DFT results

Calculations on digallium pentatelluride (#87) with DD-RSH-CAM with spin-orbit coupling yield a calculated minimum direct energy gap less the fundamental gap with the dielectric-dependent range-separated hybrid DD-RSH-CAM of 0.04 eV.
Calculations on elpasolite dipotassium sodium hexafluoroaluminate with r²SCAN yield a formation energy per atom of -3.47 eV atom⁻¹.
Calculations on the (010) surface plane of HfPtZn2 (#63) with r²SCAN yield an E_surf of 1.20 J m⁻².
With r²SCAN, we obtain for the point defect V_Se^0 in K2Se5Sn2 (#15) (selenium-rich environment) a formation energy E_f of 1.09 eV.
Calculations on ordered Mg0.75Cd0.25S (#166) with r2SCAN+rVV10 yield a net spin moment of 0.00 μB/atom.
With r2SCAN+rVV10, we obtain for the point defect V_Bi^0 in BiInS2 (#166) (bismuth-rich environment) a formation energy E_f of 1.06 eV.
With r²SCAN, we obtain for Al4Au4Sr3 (#217) a shear modulus μ of 17 GPa and a tensile modulus of 47 GPa.
With r2SCAN+rVV10, we obtain for TmMg2Sn (P4/mmm) a Wulff shape elongation of 1, a flatness of the equilibrium crystal habit of 1.208, an area fraction of the dominant facet family in the Wulff shape of 23 %, an average surface energy of the equilibrium crystal shape of 1.19 J m⁻², a 5 nm particle formation energy of -0.233 eV atom⁻¹ and a particle sphericity from the Wulff construction of 0.96.